DFT results

formula & symmetry & method & result \\
\hline
Mn$_2$Pd$_5$Au$_5$ & No. 12 & r²SCAN & saturation magnetization 0.57 T; spin polarisation at the Fermi level -3 % \\
Ti$_3$S$_4$ & No. 65 & r²SCAN & average QTAIM charge of Ti 1.65 e; average QTAIM charge of S -1.24 e \\
Sc$_5$CuGa$_4$ & No. 123 & r²SCAN & nearest-neighbour bond length d(Sc–Cu) 2.79 Å; nearest-neighbour bond length d(Sc–Ga) 2.88 Å \\
NaGe$_2$O$_2$(AsO$_4$) & No. 15 & r²SCAN & atomic volume 12.8 A^3/atom \\
Cs$_3$PuCl$_7$ & No. 8 & r2SCAN+U & occupation n_5p per Cs atom 6.0; occupied Cs 5p band center relative to the valence band maximum -6.52 eV; occupation n_6d per Pu atom 2.2; occupation n_5f per Pu atom 4.8; occupied Pu 5f band center relative to the valence band maximum -1.89 eV; occupation n_3p per Cl atom 5.5 \\
Hf$_5$ZrIn$_6$ & No. 65 & r²SCAN & average QTAIM charge of Hf 0.78 e; average QTAIM charge of Zr 0.88 e; average QTAIM charge of In -0.80 e \\
Ag$_5$BiS$_4$ & No. 59 & r²SCAN & average QTAIM charge of Ag 0.38 e; average QTAIM charge of Bi 1.22 e; average QTAIM charge of S -0.78 e \\
CrIrF$_6$ & No. 148 & r2SCAN+U shifted to the HSE06 gap & direct-transition absorption onset at α = 1 × 10⁴ cm⁻¹ 3.64 eV; calculated onset energy in excess of the band gap E$_g$ 0.14 eV; direct-transition absorption onset at α = 10 × 10⁴ cm⁻¹ 3.95 eV; linear absorption coefficient (direct transitions, 589 nm) 0.00 per μm; ideal PCE at 0.5 μm absorber thickness (direct transitions only) 0.7 % \\